transition-state theory on optB88-vdW//r²SCAN+rVV10 run on hydroxylated monoclinic ZrO2(-111), with 4.5 bridging OH per nm², reaction C4H12NOSi* + H* → C4H13NOSi at a full inhibitor layer of bis(dimethylamino)dimethylsilane (bound by SiMe2(NMe2)2 + H* → SiC4H12N* + C2H7N; 2.3 per nm²), 1.33 nm² cell (remark: r2SCAN+rVV10 missed its lab check on layers' densities and losses) finished: Arrhenius parameter E_a for the forward rate constant at 250 °C = 0.59 eV, log10 of the forward rate constant in s⁻¹ at 250 °C = 7.1, log10 of the reverse rate constant in s⁻¹ at 250 °C = 12.9, Arrhenius activation energy of the gaseous product's desorption step, 250 °C = 1.75 eV, lg(k_des/s⁻¹) for gaseous product desorption, T = 250 °C = 3.5
DFT-PBEsol run on Σ15 (5-12)[11-2] symmetric tilt grain boundary in fcc Ir (remark: not checked against measurements) finished: work of separation of the interface = 4.90 J/m²
ωB97M-V//ωB97X-D3(BJ) run on gas-phase dissociation MoMeCl3⁻ → MoMeCl2 + Cl⁻ (remark: not checked against measurements) finished: 0 K dissociation energy = 2.54 eV
ωB97M-V/SMD//B3LYP-D4 run on the aqueous cleavage of the Si-O bond of SiH-O at a corner of the cage Si4O6, whose other corners bear H (a cluster model of hydrogen silsesquioxane) by HF, 3 further explicit waters, etchant at 1 mol/L, associative path (remark: this method missed its lab check) finished: Gibbs free energy barrier at 25 °C (largest rise from the reactants or any preceding minimum) = 38.7 kJ mol⁻¹, common logarithm of the transition-state theory (TST) rate per bond per second in 1 molar etchant at 25 °C = 6.0, Eyring log(k_2/M⁻¹ s⁻¹) per bond at 25 °C and infinite dilution = 6.0
PBEsol on HSE06 geometries run on hexagonal gallium mononitride, pair made of a substitutional iron impurity at the gallium site and a vacant nitrogen site, charge +2, spin 2, about Cs symmetry, nucleus: Ga with 4 N at 1.94 to 1.96 Å, 3.2 Å from the atom with the most spin, mean of 2 alike (remark: the sign means little, as η is near 1) finished: C_Q(⁶⁹Ga) = 4.66 MHz
r²SCAN-D4//ωB97X-D3(BJ) run on the gas-phase dissociation SiMe2(SMe) → SiMe(SMe) + CH3 (remark: not checked against measurements) finished: energy required to break the bond at T = 0 K = 2.20 eV
transition-state theory on ωB97M(2)//ωB97M-V run on gas-phase reaction Te(OtBu)2 + H2O → Te(OH)(OtBu) + tBuOH (remark: not checked against measurements; the barrier from the reactants' complex may be much higher) finished: log10 of the rate per molecule in s⁻¹ at a co-reactant partial pressure of 100 Pa and 200 °C = -4.9, log10 of the rate per molecule in s⁻¹ at a co-reactant partial pressure of 100 Pa and 300 °C = -3.7, log10 of the rate per molecule in s⁻¹ at a co-reactant partial pressure of 100 Pa and 400 °C = -2.8
DFT (r2SCAN) run on hexagonal La2O3 (space group P-3m1), interstitial F finished: Bader charge on F for defect charge state q = -1 = -0.82 e
scalar-relativistic r²SCAN run on Mg–Ag pair (neutral atoms, isolated), lowest state found, φ defined by V(r) = (Z_1Z_2e²/4πε_0r)φ(r) (remark: not checked against measurements) finished: V(r)/[Z₁Z₂e²/(4πε₀r)] at a separation of 1.8 Å = 0.000499, V(r)/[Z₁Z₂e²/(4πε₀r)] at a separation of 2 Å = 6.46e-05, V(r)/[Z₁Z₂e²/(4πε₀r)] at a separation of 2.2 Å = -0.000170, V(r)/[Z₁Z₂e²/(4πε₀r)] at a separation of 2.4 Å = -0.000285
LAK on r²SCAN geometries run on a-In–Ga–Zn–O with cation ratio In:Ga:Zn = 2:2:1, O atom (of a hydroxyl; neighbours Ga at 1.86 Å (which has 4 O), Ga at 1.92 Å (6 O); H at 0.996 Å; 1.0 Å from the defect) at interstitial H (charge +1; as a hydroxyl; nearest metals Ga at 2.3 Å, Ga at 2.4 Å, Ga at 2.6 Å, Zn at 2.7 Å and In at 2.7 Å) (remark: such values missed their lab check; a learned potential made the glass) finished: ¹⁷O quadrupole coupling constant (C_Q) = 5.59 MHz, quadrupolar asymmetry parameter η_Q = 0.77
r²SCAN-D4//ωB97X-D3(BJ) run on electron-induced dipolar dissociation of gaseous WO2Br2 into O⁻ and WOBr2⁺ (remark: not checked against measurements) finished: reaction threshold energy from thermochemistry at 0 K = 14.13 eV
DD-PBE0 on HSE06 geometries run on diamond (carbon), monovacancy, charge -2, spin 1, about C3v symmetry, nucleus: C with 4 C at 1.50 to 1.56 Å, 1.5 Å from the atom with the most spin, mean of 6 alike finished: ¹³C Fermi contact term a = -6.87 MHz, axial component b of the carbon-13 hyperfine tensor (A∥ = a + 2b) = 0.98 MHz, Voronoi spin population of the atom = 0.003 electrons